First-principles data

ZrVNb2N4 in Pmm2 by DFT-r2SCAN -> dimensionless electron–phonon coupling λ_el-ph 0.649, electron mean free path at 300 K 2.673 nm
NbAg in P4/nmm by TM -> density of states N(E) averaged over approximately E_F ± 0.2 eV 0.784 states/eV per atom
Lu2Tl2SSe3 in P3m1 by PET-OMAD-S (machine-learned potential) -> cell volume per atom 25.9 Å3/atom
CsLuTe2 in R-3m by PET-OMAD-S+D3(BJ) (machine-learned potential) -> lowest q = 0 optical phonon frequency ν_opt (minus sign if imaginary) 56.82 cm^-1
GaSb4P2As3 in Imm2 by SOGGA -> density of states N(E) averaged over approximately E_F ± 0.2 eV 0.326 states/eV per atom
ZnS in P6_3mc, +2% (0001) biaxial strain by DFT-r2SCAN -> out-of-plane strain ε_⊥ for the (0001) orientation -1.198 %
Sc2Au3Ag in P4mm by DFT-PBEsol -> intrinsic resistivity at 300 K 10.6 μΩ cm
Y3Zr2TiN6 in C2/m by vdW-DF3-opt1 -> heat of formation -2.00 eV atom⁻¹